Computed values

According to the study of a defect in HSE06 (with r2SCAN's lattice and size correction), Fe on Zn's site in CdZn2S3 (Cc) has a donor ionisation energy EC − ED calculated with HSE06 of 2.11 eV and a deepest defect level from the nearest band edge (HSE06) of 0.72 eV.
At the r2SCAN level, Hf5Zr20C25O (I4) (no spin) shows a density of 7.65 g/cm³, an atomisation energy per atom of 7.66 eV atom⁻¹ and a N(EF) of 0.158 per eV per atom.